When chlorine in an interstitial position in cubic In2O3 (best-case growth conditions for incorporation, μ_Cl = -1.2 eV with the elemental standard state as zero) is calculated with r2SCAN with HSE06 band edges (remark: a lower state may be missing; an unsure finite-size correction; not checked against measurements), the formation energy with Fermi level at valence band top (charge +3) is 2.17 eV.

We ran ωB97M-V//r2SCAN+rVV10 on the reaction O-H* + SiMe3Cl → O-SiMe3* + HCl (first ligand exchange) on hydroxylated monoclinic HfO2(-111), with 2.3 terminal OH and 2.3 bridging OH per nm² (1.31 nm² cell) (remark: r2SCAN+rVV10 missed its lab check on barriers; a lower path may exist; the saddle may be that of another motion) and found that its activation barrier (from an intermediate) is 1.19 eV, its transition-state energy (relative to the separated reactants) is -0.01 eV, its reverse barrier (from an intermediate) is 1.70 eV and its overall barrier (largest rise from any state to a later one, desorption included) is 1.26 eV.

We ran HSE06 on r2SCAN geometries on an In atom (bonded to 5 O; 3.40 Å from the defect) at an O vacancy holding two H (charge +2; as one H on metal and a hydroxyl; the missing O was bonded to 1 In and 3 Zn; nearest metals Zn at 1.9 Å, Zn at 2.0 Å, Zn at 2.4 Å, In at 2.6 Å and Ga at 3.1 Å) in amorphous phase of In-Ga-Zn-O with 1:1:4 cation stoichiometry (remark: such values missed their lab check, which had only other elements; a learned potential made the glass) and found that its quadrupole coupling C_Q of ¹¹⁵In is -291 MHz.

When the gas-phase dissociative electron attachment e⁻ + MoF5(NHMe) → MoF4(NHMe)⁻ + F is calculated with PBE0-D3(BJ)//ωB97X-D3(BJ) (remark: not checked against measurements), the thermochemical threshold energy at 0 K is 0.87 eV.

We ran scalar-relativistic LDA on the Zr–Xe pair (neutral atoms, isolated) (lowest potential curve found, separated-atom asymptote set to zero) (remark: not checked against measurements) and found that its interaction energy (1.4 Å apart) is 62.14 eV, its interaction energy (1.5 Å apart) is 42.78 eV, its interaction energy (1.6 Å apart) is 29.51 eV, its interaction energy (1.8 Å apart) is 14.00 eV, its interaction energy (2 Å apart) is 6.263 eV and its interaction energy (2.2 Å apart) is 2.568 eV.

We ran HSE06 on Re on Mo's site in 2H-MoTe2 in P63/mmc and found that its distance from the Re atom to its nearest neighbour, Te (charge -1) is 2.61 Å and its displacement of the Re atom from the lattice site (charge -1) is 0.31 Å.

We ran HSE06 on cobalt in an interstitial position adjacent to an aluminum substitutional in Si-I (charge 0, spin 1, about C3v symmetry, nucleus: Si with 4 Si at 2.34 to 2.39 Å and 1 Co at 2.47 Å, 2.47 Å from the atom with the most spin, mean of 3 alike) (remark: the isotropic part lacks core polarization) and found that its isotropic ²⁹Si hyperfine coupling a is -5.62 MHz and its axial ²⁹Si hyperfine coupling b (A∥ = a + 2b) is 0.67 MHz.

When the gas-phase dissociation AlMe2(CH2Ph)⁺ → AlMe(CH2Ph)⁺ (rearranged) + CH3 is calculated with ωB97M-V//ωB97X-D3(BJ) (remark: not checked against measurements), the dissociation energy at 0 K is 1.71 eV.

When gaseous SiCl2Br2 (name: dibromodichlorosilane) is calculated with PBE0-D3(BJ)//ωB97X-D3(BJ), the vertical ionization energy is 10.61 eV and the adiabatic ionization energy is 10.29 eV.

When the reaction HCHO* → CH2* + O* on Mo(111) is calculated with r2SCAN+rVV10//rev-vdW-DF2 (remark: the same calculation in rev-vdW-DF2 missed its lab check), the activation barrier from the adsorbed reactant is 0.67 eV and the energy of the transition state relative to the gas-phase reactant is -1.78 eV.

When Hf0.5Zr0.5O2 in the tetragonal P42/nmc structure with Gd replacing 6.25% of the cations, charge-balanced by vacancies on 1.56% of the O sites (polar-phase (001) in-plane lattice, ε_∥ = 0%, this phase in its lowest-energy epitaxial orientation, single quasirandom Hf15Zr15Gd2O63 supercell) is calculated with LDA (remark: not checked against measurements), the shortest edge of the pseudocubic cell is 5.015 Å, the middle edge of the pseudocubic cell is 5.040 Å and the longest edge of the pseudocubic cell is 5.213 Å.

We ran PBEsol on Ir_6 on TiN(111) with the next N plane completely substituted by NH groups (adsorption only, no surface reaction) (remark: the same calculation in r2SCAN+rVV10 missed its lab check; a lower flat form between the capping groups may have been missed; a larger cell may hold a lower, longer shape; an idealized termination) and found that its energy of the heaped or upright form less the flat-lying form is -2.51 eV.

We ran RPBE//rev-vdW-DF2 on Ru(C2H5)F4(a) → RuF4(a) + C2H5(a) on the ruthenium (0001) surface (remark: the saddle has no imaginary mode on a rigid slab; further bonds break past the saddle) and found that its activation barrier from the adsorbed reactant is 0.55 eV.

We ran PW6B95-D3(BJ)//ωB97X-D3(BJ) on the reactant complex of the gas-phase reaction Ru(chd)(CO)2 + SiH3OH → RuH(OSiH3)(chd)(CO)2 (singlet; second reactant: a molecular model of a lone silanol, in its smallest model; surface modeled: silica; chd: 1,3-cyclohexadiene) (remark: not checked against measurements) and found that its enthalpy at 298 K relative to the separated reactants is -103.2 kJ/mol.

We ran r2SCAN+rVV10 on HfO2 in the tetragonal P42/nmc structure with Sr replacing 3.12% of the cations, charge-balanced by vacancies on 1.56% of the O sites (fully relaxed, single Hf31SrO63 SQS) (remark: this method missed its lab check; the tetragonal cell is distorted, and is tetragonal only on average; the atoms moved further after the cell was relaxed, which leaves some stress) and found that its mean static permittivity (at fixed strain) is 29.2, its lowest principal static permittivity (at fixed strain) is 23.2, its middle principal static permittivity (at fixed strain) is 29.4 and its highest principal static permittivity (at fixed strain) is 35.0.

When the gas-phase reaction Ru(dmpd)2 + NH3 → Ru(dmpd)(NH2) + Hdmpd (dmpd: 2,4-dimethylpentadienyl) is calculated with ωB97M-V//PBE0-D3(BJ) (remark: not checked against measurements; the saddle lies below the separated products; the barrier from the reactants' complex may be much higher), the activation enthalpy at 298 K (one step, from separated reactants) is 87.2 kJ/mol, the Gibbs energy of activation at 298 K and 1 bar (one step, from separated reactants) is 134 kJ/mol, the Gibbs energy of activation at 500 K and 1 bar (one step, from separated reactants) is 166 kJ/mol and the Gibbs energy of activation at 700 K and 1 bar (one step, from separated reactants) is 198 kJ/mol.

We ran r2SCAN ΔSCF on N on O's site next to Sn on Si's site in alpha-quartz SiO2 in P3221 (charge -1, atom: N with 1 Si at 1.64 Å and 1 Sn at 1.90 Å, part of the defect) (remark: such values missed their lab check) and found that its core-level N 1s binding-energy shift (relative to N on O's site at charge -1) is 0.57 eV, its initial-state part of the N 1s shift (relative to N on O's site at charge -1) is 1.08 eV and its final-state (screening) part of the N 1s shift (relative to N on O's site at charge -1) is -0.51 eV.

When antipolar orthorhombic (Pbca) ZrO2 doped with 6.25 cat.% Ge (polar-phase (001) in-plane lattice, ε_∥ = +2%, this phase in its lowest-energy epitaxial orientation, single quasirandom Zr30Ge2O64 supercell) is calculated with PBEsol (remark: not checked against measurements), the energy relative to the polar Pca21 film is 31.3 meV per formula unit.

When one Fe adatom on freestanding monolayer h-BN with a ring vacancy of six atoms whose 6 edge atoms each bear one H is calculated with r2SCAN+rVV10 (remark: this method missed its lab check), the binding energy (at its deepest site, against the free atom, positive if bound) is 0.71 eV, the energy relative to bulk Fe (at its deepest site) is 4.17 eV and the energy relative to an adatom on the pristine sheet (at its deepest site) is -0.32 eV.

We ran r2SCAN+rVV10 on ZnMe2 adsorbed on bare RuAl(110) (coverage 1.00 per nm², intact) (remark: this method missed its lab check; at best metastable, as a reacted form is lower in r2SCAN+rVV10) and found that its adsorption energy (negative if bound) is -1.80 eV.

When substitutional defect Co_Mo in an unsupported 2H-MoSe2 sheet one monolayer thick is calculated with rev-vdW-DF2 (remark: a lower bound, as the guest's own compounds aren't counted; not checked against measurements), the formation energy when neutral (Mo-rich, with Co from hcp Co) is 3.20 eV and the formation energy when neutral (Se-rich, with Co from hcp Co) is 1.35 eV.

We ran r2SCAN-D4/SMD//B3LYP-D4 with no outer waters and a literature proton hydration energy on the aqueous half-reaction [Cu(OH)2(H2O)3] + e⁻ ⇌ [Cu(OH)2]⁻ + 3 H2O (remark: the same calculation in ωB97M-V/SMD missed its lab check; the method's mean absolute error on like measurements is 0.26 V) and found that its standard reduction potential vs SHE is 0.17 V.

When the reaction GaCl3(g) + NH2* → NH(GaCl2)* + HCl(g) (exchange with a surface group; the two bonds swap partners) at a surface Ga atom on GaN(0001) surface with spectator H adatoms away from the reaction site (3/4 ML H, with an H-terminated Ga neighbour, 1.05 nm² supercell) is calculated with HSE06-D3(BJ)//r2SCAN+rVV10 (remark: not checked against measurements; the surface rearranged as it relaxed), the activation barrier (from the adsorbed state) is 1.77 eV, the transition-state energy (relative to the separated reactants) is -0.88 eV, the reverse barrier (from the adsorbed products) is 0.05 eV and the overall barrier (largest rise from any state to a later one, desorption included) is 2.10 eV.

We ran transition-state theory on rev-vdW-DF2//r2SCAN+rVV10 on the reaction SiH3CH3(g) → SiH2CH3* + H* (dissociative adsorption; SiH2CH3 goes to the Ge atom and H to the Si atom) at neighbouring atoms of two dimers in one row (bare Si and bare Ge) on adsorbate-free Si(001)-(2×1) (2.36 nm² surface cell) (remark: r2SCAN+rVV10 missed its lab check on barriers; a state with two lone dangling bonds may have a lower, spin-polarized form) and found that its log10 of the rate constant of crossing the barrier in s⁻¹ (from the adsorbed state, 800 °C) is 9.7 and its log10 of the rate constant of crossing the barrier in s⁻¹ (from the adsorbed state, 1000 °C) is 10.1.